First-principles data

PBEsol run on PbLaZnNbO6 in R3 finished: E_f = -2.40 eV per atom
r2SCAN run on orthorhombic PtCuPS2 in Cmc21 (remark: doubtful: the gap is so narrow that the bands may be crossed or inverted) finished: theoretical direct gap Eg,dir = 0.709 eV
r2SCAN run on monoclinic ZrTi2PtSi4 in Pm, (001)-plane biaxial strain: +0.8% finished: DOS within ~0.2 eV of EF = 0.467 states/eV per atom, energy relative to the unstrained structure = 1.393 meV/atom, direction-averaged in-plane stress σip (positive for tension) = 1.772 GPa
PET-OMAD-S (machine-learned potential) run on orthorhombic Cu5AuAg2In6Sn2 in Fmm2, (010)-plane biaxial strain: +1.2% finished: energy relative to the unstrained structure = 1.367 meV/atom, direction-averaged in-plane stress σip (positive for tension) = 0.927 GPa
HSE06 run on rhombohedral PbSnZn2Te4 in R3m (remark: doubtful: it includes the strain energy of another functional's geometry) finished: E_f = -0.29 eV per atom
PBEsol run on trigonal ordered CaZnS1.5Se0.5 in P3m1 finished: E_f = -1.22 eV per atom
PBEsol run on Fe2Co3Ga in Cmmm finished: E_f = -0.14 eV per atom
PET-MAD-S 1.6 (machine-learned potential) run on monoclinic Ca2NbN3 in C2/c finished: incompressibility = 87 GPa